Within r2SCAN, the Σ3 (112)[1-10] symmetric tilt CSL boundary in CsCl-type RhAl with Rh substituted by Ag (replacing Rh at the most compressed boundary site, coverage of one solute atom per 0.87 nm²) (remark: not checked against measurements) is found to have a segregation energy from a substitutional site in bulk RhAl (negative if bound) of -0.28 eV.
The hafnium–oxygen complex (Hf_Y–O_i) in cubic Y2O3 (charge 0, spin 1/2, on the Y site with 6 O at a mean 2.28 Å, about C1 symmetry, nucleus: O with 1 Hf at 2.11 Å, 1 O at 2.16 Å and 3 Y at 2.29 to 2.52 Å, part of the defect and with the most spin) was studied in r²SCAN on HSE06 geometries (remark: this charge is never the stable one), where its quadrupole coupling eQVzz/h of ¹⁷O equals -9.86 MHz and its net spin on the atom (in its Voronoi cell) equals 0.567 electrons.
An interstitial molybdenum atom (Mo_i) in zinc-blende BP (uncharged defects at 1E20/cm3, 300 K, relaxation-time approx.) was studied in r²SCAN + T-matrix and Boltzmann transport (remark: this method missed its lab check; may not be converged in the phonon mesh; rough, as an atom is too loosely held to be harmonic), where its phonon frequency (below which 50% of the heat is carried) equals 6.4 THz and its phonon mean free path (below which 50% of the heat is carried) equals 37 nm.
An O atom (bonded to C and Ti; one of 2 alike) of intact adsorbed Ti(OMe)4 on adsorbate-free Cu (111) facet (coverage 1.14 × 10¹⁴ cm⁻²) was studied in r²SCAN on r²SCAN+rVV10 geometries, where its Bader charge of O (ground state) equals -1.11 e and its range of the initial-state O 1s shifts over the like atoms (highest less lowest) equals 0.24 eV.
Within HSE06-D3(BJ)//r²SCAN+rVV10, the reaction OH* + H* → H2O(g) (recombinative desorption) at two neighbouring top atoms (Al-OH and Al-H) on otherwise hydrogen-covered AlN(0001) surface (three-quarters of the surface atoms H-terminated, A = 1.00 nm² per cell) (remark: not checked against measurements) is found to have a reaction energy (to the separated products) of 4.01 eV, a reaction energy (to the adsorbed products, before desorption) of 2.09 eV and a desorption energy of the gaseous product of 1.92 eV.
CH2CCHN* → CH2CCN* + H* on Al/Cu-terminated θ-CuAl2(101) was studied in harmonic transition-state theory on optB88-vdW//rev-vdW-DF2 (remark: the same calculation in rev-vdW-DF2 missed its lab check on barriers; the surface itself rearranges), where its log10 of the forward rate constant in s⁻¹ (200 °C) equals -0.2, its log10 of the forward rate constant in s⁻¹ (300 °C) equals 2.2, its log10 of the forward rate constant in s⁻¹ (400 °C) equals 3.9 and its log10 of the backward rate constant in s⁻¹ (300 °C, per site at unit coverages) equals 7.0.
wurtzite ZnO with Ce on 4.17% of the cation sites and compensating vacancies on 4.17% of the cation sites (stress-free, one quasi-random Zn44Ce2O48 cell, lowest unconstrained path found for polarization reversal in 48 formula units) was studied in r2SCAN (remark: not checked against measurements), where its switching barrier equals 55.3 meV per formula unit.
Within rev-vdW-DF2, atomic H adsorbed on Si-terminated NbSi2(10-12) precovered with 7.8 F per nm² (1.53 nm² cell) (remark: the surface itself rearranges; the layer has a lower arrangement that the search missed) is found to have a shortest bond from adsorbate H to surface Si of 1.61 Å and a shortest bond from adsorbate H to surface Nb of 2.08 Å.
SrZrO3 perovskite with 2 Nb on Zr sites and 1 strontium vacancy per 8 f.u. (zero-stress geometry in P1, lowest-energy atomic arrangement found, axes chosen so that a_pc ≤ b_pc ≤ c_pc) was studied in r²SCAN+rVV10 (remark: not checked against measurements), where its lattice constant a equals 4.058 Å, its lattice constant b equals 4.064 Å, its lattice constant c equals 4.078 Å, its volume per formula unit equals 67.25 Å³, its mean bond angle at the anions that join octahedra equals 159.3 degrees and its largest deviation of a cell angle from 90° equals 0.2 degrees.
The band of the skeletal bend at Al bonded to four O (the lower in wavenumber of 2 such; 4 modes per cell) at the reacting site after the step O-AlMe(OiPr)* + H2O → O-Al(OH)(OiPr)* + CH4 (earlier: AlMe2(OiPr) monomer binds at O-H and loses Me as CH4) on amorphous InGaZnO4 slab bearing 6.9 OH per square nanometer of surface (1.2 nm² surface cell) was studied in PBEsol (remark: not checked against measurements; one small patch, and a learned potential made the glass; the product may have lower forms; rough, from few k-points), where its infrared intensity (per cell, summed over both in-plane directions) equals 210 km/mol.
cubic BN (F-43m) doped with S on 1.56% of the N sites (1.3×10²¹ cm⁻³) (neutral dopants in a periodic supercell, undoped r2SCAN lattice parameters, without SOC) was studied in HSE06 on r²SCAN geometries (remark: not checked against measurements), where its band velocity relative to the undoped band's (corrected for the array's band folding, at the Fermi surface) equals 0.99, its spectral weight kept by the unfolded band (at the Fermi surface) equals 97 %, its share of the band on S (at the Fermi surface) equals 5.0 % and its share of the band on the replaced atom before doping (at the Fermi surface) equals 0.6 %.
Within HSE06-D3(BJ)//r²SCAN+rVV10 with a CCSD(T) cluster correction, the etch step (*N)2(*NH)Ti(NH2) + HF(g) + H2O(g) → (*N)2(*NH)TiF + H2O(g) + NH3(g) (HF replacing NH2, with H2O as the proton's relay; Ti in place of the reacting Si atom) on (0001)-oriented β-Si3N4 covered by NH2 and NH species at respective areal densities of 6.0 and 6.0 per nm² (cell area 1.50 nm²) (remark: r2SCAN+rVV10 missed its lab check on barriers; a higher saddle may lie on the way; a proton is already shared or passed in the adsorbed state) is found to have an activation barrier (from the adsorbed state) of 0.55 eV.
Within PBEsol on r²SCAN geometries, an interstitial lithium atom (Li_i) in TiB2 in P6/mmm (remark: not checked against measurements; may not be converged with the cell's size) is found to have a solution energy (against bulk Li) of 6.28 eV.
Within HISS, N on Si's site near the interface of pseudomorphic Si0.75Ge0.25 on Si(001) (2.4 Å from interface 1 into the Si, bonded to 4 Si atoms) (remark: one site in one model; the same calculation in HSE06 missed its lab check) is found to have a transition level above valence band of Si0.75Ge0.25 (+1/0) of 0.15 eV and a transition level above valence band of Si0.75Ge0.25 (0/-1) of 0.91 eV.
gaseous CuH(vtms) (name: hydrido(vinyltrimethylsilane)copper) was studied in G0W0@ωB97X-D3(BJ)//ωB97X-D3(BJ) (remark: not checked against measurements), where its binding energy of occupied level 7 (counted from the highest, with levels of like energy grouped) equals 11.3 eV, its binding energy of occupied level 8 (counted from the highest, with levels of like energy grouped) equals 11.5 eV, its binding energy of occupied level 9 (counted from the highest, with levels of like energy grouped) equals 12.5 eV, its binding energy of occupied level 10 (counted from the highest, with levels of like energy grouped) equals 13.9 eV, its binding energy of occupied level 11 (counted from the highest, with levels of like energy grouped) equals 14.2 eV and its binding energy of occupied level 12 (counted from the highest, with levels of like energy grouped) equals 14.6 eV.
the reaction Pt(CH3)3(Cp)* → Pt(CH3)2(Cp)* + CH3* on Si-terminated PtSi(011) (axes b < a < c) precovered with 17.7 Pt per nm² (supercell area of 1.58 nm²) was studied in harmonic transition-state theory on r²SCAN+rVV10//rev-vdW-DF2 (remark: the same calculation in rev-vdW-DF2 missed its lab check on clean surfaces' barriers; an adsorbed state may be short-lived; the barrier may be far too high, as the path may not begin at the reactant's lowest pose; may be too fast, as any rise to the separated fragments isn't counted), where its log10 of the forward rate constant in s⁻¹ (200 °C) equals 4.2, its log10 of the forward rate constant in s⁻¹ (300 °C) equals 5.9 and its log10 of the forward rate constant in s⁻¹ (400 °C) equals 7.1.
substitutional F at the O site in amorphous Ga2O3 (O site, originally CN = 3 with r(O–Ga) = 1.82, 1.87, 2.16 Å) was studied in HISS (remark: a learned potential made the glass; not checked against measurements; one site in one model), where its Fermi level, counted upwards from the conduction band minimum, at which the ion takes two electrons and parts into a neutral O vacancy and a distant ion (charge +1) equals -0.40 eV.
Within PBEsol, Sb at the Σ7 (321)[-111] symmetric tilt grain boundary in bcc Mo (one solute atom per 0.93 nm²) (remark: only its sign in r2SCAN was checked against measurements) is found to have a Rice-Wang change in the work of separation per solute atom (negative if embrittling) (solute at its most stable site on either fracture surface) of -2.26 eV.
Within harmonic transition-state theory on rev-vdW-DF2, the reaction Hf(N(CH3)2)CpN* → Hf(N(CH3)2)(Cp)* + N* on Hf/N-terminated HfN(100) (remark: this method missed its lab check on barriers) is found to have a log10 of the forward rate constant in s⁻¹ (200 °C) of -15.0, a log10 of the forward rate constant in s⁻¹ (300 °C) of -10.1, a log10 of the forward rate constant in s⁻¹ (400 °C) of -6.7 and a log10 of the backward rate constant in s⁻¹ (300 °C, per site at unit coverages) of 9.6.
Within rev-vdW-DF2, the band of the symmetric In-C stretch of CH3 bonded to In (one mode per cell) at the reacting site after the step O-SiMe3* + InMe3 → O-InMe2* + SiMe4 (earlier: SiMe3(NMe2) binds at O-H and loses NMe2 as HNMe2) on α-cristobalite SiO2(101) with 4.9 single silanols per nm² (1.6 nm² cell) (remark: the product may have lower forms) is found to have a mean length of the stretching bonds of 2.149 Å.
Within r2SCAN, an In atom (bonded to 7 O at 2.10 to 2.62 Å) in amorphous InGaZnO_x (In/Ga/Zn molar ratio 4/1/1) (defect-free, melt-quenched sample 6) (remark: such values missed their lab check, which had only other elements; a learned potential made the glass) is found to have a quadrupole coupling C_Q of ¹¹⁵In of 183 MHz and a field-gradient asymmetry η of 0.56.
a regular Si-Si bond with added H and OH near the interface of SiO2 on Si0.5Ge0.5(001) strained to Si (1.6 Å into the Si0.5Ge0.5 from interface 1) was studied in r2SCAN (remark: one site in one model; a lower structure may be missing; its depth differs with its charge; not checked against measurements), where its binding energy (positive if bound) relative to a free H atom and a free OH radical (charge 0 before and after) equals 5.62 eV, its binding energy (positive if bound) relative to a free H atom and a free OH radical (Fermi level at the VBM of Si0.5Ge0.5) equals 5.62 eV, its binding energy (positive if bound) relative to a free H atom and a free OH radical (Fermi level at mid-gap of Si0.5Ge0.5) equals 5.62 eV and its binding energy (positive if bound) relative to a free H atom and a free OH radical (Fermi level at the CBM of Si0.5Ge0.5) equals 5.62 eV.
The aluminum–zirconium complex (AlHf–ZrHf) in monoclinic HfO2 (charge 0, spin 1/2, about C1 symmetry, nucleus: Hf with 7 O at 2.02 to 2.29 Å, 2.29 Å from the atom with the most spin) was studied in r²SCAN on HSE06 geometries (remark: a lower, rearranged state exists), where its net spin on the atom (in its Voronoi cell) equals -0.011 electrons.
SiBr2(ads) on the mixed Sc–Si termination of ScSi(010) (unit cell edges c < a < b) was studied in rev-vdW-DF2, where its zero-point energy change on adsorption equals 0.01 eV, its net Bader charge on the adsorbate equals -1.46 e, its work function change on adsorption (one adsorbate per 1.16 nm²) equals 0.97 eV and its highest harmonic wavenumber of the adsorbate equals 243 cm-1.
A Zn atom (bonded to 4 O; 3.87 Å from the defect) at interstitial H (charge -1; as H on metal; nearest metals Zn at 1.6 Å, Zn at 1.7 Å, Zn at 2.9 Å, Zn at 3.1 Å and Ga at 3.2 Å) in amorphous oxide of Ga and Zn in the atomic ratio 1:2 was studied in LAK on r²SCAN geometries (remark: such values missed their lab check; a learned potential made the glass; usually not the lowest form at this charge), where its quadrupole coupling C_Q of ⁶⁷Zn equals 24.8 MHz.
Within r²SCAN+rVV10, the reaction Mg-O + HF → Mg-F + H-O of one molecule with one Mg-O bond in CaMgSi2O6 (amorphous) (at one 1.92 Å bond picked as typical, with the attacked Mg bonded to 4 O, and the leaving O to 1 Si, 1 Mg and 1 Ca at angles of 128° and 133° to the bond, in the product) (remark: a learned potential made the glass; other bonds change too; the molecule falls apart with no barrier; the attacked bond doesn't fully break) is found to have a Bader charge of the attacked Mg of 1.70 e, a Bader charge of the leaving O of -1.53 e, a Bader charge of the molecule's F of -0.88 e and a Bader charge of the transferred H of 0.68 e.
Within LDA on r²SCAN+rVV10 geometries, a shorted capacitor of polar (Pca21) Hf0.5Zr0.5O2 (111) between Pt(111) electrodes (6 cation planes thick, ordered alloy, fcc Pt strained to fit the film, abrupt single-domain model, polarization counted from cubic fluorite, with W in place of all the outermost cations and 1 O added for each outermost cation at its top interface, at the bottom electrode) (remark: the same calculation in r2SCAN+rVV10 missed its lab check; an electrode reconstructed; sensitive to spin; includes any change in the interface's bonding) is found to have a change in the electron barrier on polarization switching (pointing away from the electrode minus toward it) of -0.03 eV.
gaseous SbEt2 (name: diethylantimony) was studied in binary-encounter-Bethe (BEB) theory on Hartree-Fock orbitals with an ωB97M-V threshold (remark: this method missed its lab check), where its peak total electron-impact ionization cross section equals 16.1 Å².
Within r2SCAN, an O atom (bonded to 3 In; 2.66 Å from the defect) at an O vacancy (charge +2; the missing O was bonded to 4 In; nearest metals In at 2.3 Å, In at 2.4 Å, In at 2.5 Å, In at 2.8 Å and In at 3.0 Å) in amorphous In-Ga oxide (In:Ga = 2:1) (remark: not checked against measurements; a learned potential made the glass; without the cell's charged background, about 0.2 eV higher per unit of positive charge; with the core hole its sign may differ) is found to have an initial-state O 1s binding-energy shift (relative to its element's mean in the defect-free film) of 0.04 eV and an initial-state O 1s binding-energy shift (relative to the same atom without the defect) of 0.25 eV.
gaseous Al(iBu)2 (name: diisobutylaluminium) was studied in binary-encounter-Bethe (BEB) theory on Hartree-Fock orbitals with an ωB97M-V threshold (remark: this method missed its lab check), where its peak total electron-impact ionization cross section equals 25.0 Å².
Within r²SCAN ΔSCF, an O atom (neighbours Ga at 1.85 Å (which has 5 O), Ga at 1.87 Å (5 O), In at 2.11 Å (6 O)) in amorphous InGaZnO_x (In/Ga/Zn molar ratio 1/2/1) (defect-free, melt-quenched sample 7) (remark: not checked against measurements; a learned potential made the glass) is found to have a core-level O 1s binding-energy shift (relative to its element's mean in the defect-free film) of -0.58 eV.
the reaction CH3OH* → CH2OH* + H* on Rh(211) precovered with 1.7 (MeCp) per nm² (1.78 nm² cell) was studied in RPBE//rev-vdW-DF2 (remark: the layer has a lower arrangement that the search missed; the clean surface's cell may differ in width), where its energy of the transition state less that on the clean surface, both relative to the gas equals 0.12 eV.